Computed values

DFT (PBE) predicts that the (11-20) face of L11 PtPd (8.2 Å film) (remark: doubtful: it includes the strain energy of another functional's geometry) has a specific surface energy of 1.8 J/m2.